a-InGaZnO₄ (low density, 4.75 g/cc), Ga atom (neighbours O at 1.85, 1.85 and 1.88 Å; H at 1.64 Å; nearest metal Ga at 3.03 Å; 1.64 Å from the defect) at an O vacancy holding two H (charge +2; as one H on metal and a hydroxyl; the missing O was bonded to 1 In, 1 Ga and 1 Zn; nearest metals Ga at 1.8 Å, In at 2.1 Å, Zn at 2.6 Å, Ga at 3.1 Å and Zn at 3.8 Å) by DFT (r2SCAN) (remark: not checked against measurements; a learned potential made the glass; without the cell's charged background, about 0.2 eV higher per unit of positive charge; with the core hole its sign may differ) -> initial-state contribution to the Ga 1s binding energy shift from the average over Ga atoms in the defect-free film 1.11 eV, initial-state Ga 1s core-level binding energy shift relative to the same atom in the defect-free structure 1.01 eV